* Mg₅HgS₄Se₂ (Cm): r2SCAN hole effective mass mh* harmonically averaged over directions 0.621 m₀
* MgGe₃O₄ (Amm2): r2SCAN hole effective mass mh* harmonically averaged over directions 1.481 m₀
* ordered In₀.₂₅Ga₀.₂₅Al₀.₅Sb (Cm): r2SCAN hole effective mass mh* harmonically averaged over directions 0.125 m₀
* ordered Mo₀.₂₅W₀.₇₅S₂ (R3m), atomically thin sheet, 2 layers: PBEsol hole effective mass mh* harmonically averaged over directions 0.951 m₀
* WMoTe4 (Pmma): rev-vdW-DF2 (remark: doubtful) hole effective mass mh* harmonically averaged over directions 1.552 m₀
* WMoO6 (Pm): rev-vdW-DF2 (remark: doubtful) hole effective mass mh* harmonically averaged over directions 1.769 m₀
* PtSnS₄ (C2/m): PBE+D3(BJ) (remark: doubtful) hole effective mass mh* harmonically averaged over directions 0.580 m₀
* GaMg₂CuS₄ (I4̄2m): PBE hole effective mass mh* harmonically averaged over directions 0.899 m₀
* Cd₂SbPS₆ (Cm), atomically thin sheet, 1 layer: PBE+D3(BJ) hole effective mass mh* harmonically averaged over directions 0.611 m₀
* NbTaScYO₈ (P2): r2SCAN hole effective mass mh* harmonically averaged over directions 2.042 m₀, YScTa₂O₈–YScNb₂O₈ mixing energy (P2 endmembers as reference) -0.508 meV per atom
* ordered Hf₀.₇₅Zr₀.₂₅Se₁.₂₅S₀.₇₅, atomically thin sheet: GLLB-SC hole effective mass mh* harmonically averaged over directions 0.235 m₀
* ordered Hg₀.₅Zn₀.₂₅Cd₀.₂₅Te (I4̄2m): r2SCAN hole effective mass mh* harmonically averaged over directions 0.107 m₀
* Cs2BrI (P4/mmm): r2SCAN+D3(BJ) (remark: doubtful) hole effective mass mh* harmonically averaged over directions 1.262 m₀
* AlNaKCsH₆ (F4̄3m): r2SCAN hole effective mass mh* harmonically averaged over directions 1.132 m₀, Cs₂NaAlH₆–K₂NaAlH₆ mixing energy (Fm3̄m endmembers as reference) 12.99 meV per atom
* Ga₃BP₄ (P4̄3m): r2SCAN hole effective mass mh* harmonically averaged over directions 0.300 m₀, GaP–BP mixing energy (F4̄3m endmembers as reference) 145.8 meV per atom
* ZnCl₂ (zinc chloride) (Pna2₁): LDA hole effective mass mh* harmonically averaged over directions 0.979 m₀
* ordered Sb₂Te₁.₂₅S₁.₇₅ (Pm): LDA hole effective mass mh* harmonically averaged over directions 0.411 m₀
* ordered Ga₀.₂Al₀.₈As (I4̄): PBEsol hole effective mass mh* harmonically averaged over directions 0.203 m₀, shear modulus (VRH average) 39.67 GPa, aggregate Young's modulus Y (VRH) 100.6 GPa, ν_VRH 0.267, calculated Vickers hardness (empirical relation) 5.991 GPa
* Mg₄LiB₃N₆ (Im3̄m): PBEsol hole effective mass mh* harmonically averaged over directions 1.158 m₀, shear modulus (VRH average) 53.64 GPa, aggregate Young's modulus Y (VRH) 138.0 GPa, elastic stiffness constant C11 235.4 GPa, elastic stiffness constant C12 43.70 GPa, elastic stiffness constant C44 35.61 GPa
* ordered In₀.₅Ga₀.₅AlO₃ (R3): PBEsol+D3(BJ) (remark: doubtful) hole effective mass mh* harmonically averaged over directions 1.634 m₀
* LiNbO₃ (lithium niobate) (C2/m): revPBE hole effective mass mh* harmonically averaged over directions 1.721 m₀
* FeMnS₂O₈ (C2/m): PBE (remark: doubtful) hole effective mass mh* harmonically averaged over directions 6.315 m₀
* Ba₂NaO₆Cl (Fm3̄m): PBEsol (remark: doubtful) hole effective mass mh* harmonically averaged over directions 1.885 m₀
* ordered Ba₀.₅Sr₁.₅ZrSnO₆ (I4mm): r2SCAN (remark: doubtful) hole effective mass mh* harmonically averaged over directions 1.419 m₀